Computed values

tetragonal LuGa2Al2 intermetallic [I4/mmm, #139], +2% biaxial strain in the (001) plane / CHGNet 0.3.0 (machine-learned potential) / strain energy per atom: 2.592 meV per atom / half-trace of the in-plane stress tensor (compression negative): 1.137 GPa
monoclinic InSbF6 [C2/m, #12], -1.5% uniaxial strain along [100] / PET-MAD-S 1.6 (machine-learned potential) / strain energy per atom: 0.245 meV per atom / uniaxial normal stress (compression negative): -0.291 GPa
cubic carbon disulfide [Pa-3, #205], -1.6% biaxial strain in the (001) plane / SevenNet-l3i5+D3(BJ) (machine-learned potential) / strain energy per atom: -0.044 meV per atom / half-trace of the in-plane stress tensor (compression negative): 0.061 GPa
monoclinic magnesium metasilicate [P2_1/c, #14], +1% biaxial strain in the (100) plane / DFT (PBEsol) / strain energy per atom: 1.129 meV per atom / half-trace of the in-plane stress tensor (compression negative): 1.670 GPa
monoclinic RhZn2Ga intermetallic [P2_1/m, #11], +0.5% biaxial strain in the (001) plane / PET-MAD-S 1.6 (machine-learned potential) / strain energy per atom: 0.495 meV per atom / half-trace of the in-plane stress tensor (compression negative): 1.128 GPa
InGa5P2Sb4 [P3m1], -0.75% biaxial strain in the (0001) plane / DFT (PBEsol) / strain energy per atom: 1.298 meV per atom / half-trace of the in-plane stress tensor (compression negative): -0.952 GPa
tetragonal Ga2AgPSe2 [I-4m2, #119], -0.5% biaxial strain in the (001) plane / DFT (PBEsol) / strain energy per atom: 0.339 meV per atom / half-trace of the in-plane stress tensor (compression negative): -0.411 GPa
rhombohedral CuGePS [R3m, #160], +1.5% shear strain between [0001] and [1-100] / PET-OMAD-S (machine-learned potential) / strain energy per atom: 0.453 meV per atom / shear stress τ: 0.515 GPa
tetragonal RuAl2 intermetallic [I4/mmm, #139], -0.5% uniaxial strain along [001] / DFT (PBEsol) / strain energy per atom: 0.262 meV per atom / uniaxial normal stress (compression negative): -1.157 GPa
tetragonal Co2Pt4AuCu intermetallic [P4mm, #99], +1.5% biaxial strain in the (110) plane / EAM (force field) / strain energy per atom: 3.342 meV per atom / half-trace of the in-plane stress tensor (compression negative): 2.536 GPa
MnCo2Al [Fm-3m], -1.6% biaxial strain in the (110) plane / MACE-MPA-0 (machine-learned potential) / strain energy per atom: 7.739 meV per atom / half-trace of the in-plane stress tensor (compression negative): -6.860 GPa
monoclinic silicon diselenide [P2_1/c, #14], -1% uniaxial strain along [010] / MACE-MPA-0 (machine-learned potential) / strain energy per atom: 0.165 meV per atom / uniaxial normal stress (compression negative): -0.188 GPa
C [R-3m], +3.6% shear strain between [1-100] and [11-20] / r2SCAN+rVV10 (remark: doubtful: the cell may not be fully relaxed) / strain energy per atom: 16.24 meV per atom / shear stress τ: 16.08 GPa
orthorhombic Ga5In3Sb5As3 [Pmm2, #25], +1.5% biaxial strain in the (100) plane / DFT (PBEsol) / strain energy per atom: 3.902 meV per atom / half-trace of the in-plane stress tensor (compression negative): 1.437 GPa
trigonal Pb6SSe4Te [P3m1, #156], +1.2% biaxial strain in the (0001) plane / DFT (PBEsol) / strain energy per atom: 1.804 meV per atom / half-trace of the in-plane stress tensor (compression negative): 0.847 GPa
monoclinic Ge2SnTe4 [C2/m, #12], -2.4% biaxial strain in the (001) plane / PET-MAD-S 1.6 (machine-learned potential) / strain energy per atom: 6.003 meV per atom / half-trace of the in-plane stress tensor (compression negative): -1.313 GPa